DFT results

We ran LDA on the (100) surface of SrO2 (Cmcm) (12.9 Å film) and found that its E_vac − E_CBM is 1.94 eV. When a sheet of MgPSe3 (R-3) (1 layer) is calculated with rVV10, the E_vac − E_CBM is 4.11 eV. When the (1 0 0) face of Al2CuAgTe4 (I-42m) (9.1 Å slab) is calculated with HSEsol, the E_vac − E_CBM is 4.21 eV. When a 2D sheet of NiCo3O8 (R-3m) (1-layer) is calculated with HSE06 (remark: doubtful), the E_vac − E_CBM is 6.98 eV. We ran r²SCAN on the (0 1 0) face of Sc4S5Se (C2/m) (7.4 Å slab) and found that its E_vac − E_CBM is 4.51 eV. When the (1 1 0) face of HgSn2S3 (I4/mmm) (11.5 Å slab) is calculated with r²SCAN, the E_vac − E_CBM is 3.85 eV. We ran WC on the (1 0 0) face of Ag2TeI4 (I4/m) (8.0 Å slab) and found that its E_vac − E_CBM is 4.71 eV. We ran PBEsol on the (0001) face of yttrium fluoride (YF3) (P-3c1) (3.5 Å slab) and found that its E_vac − E_CBM is 2.06 eV.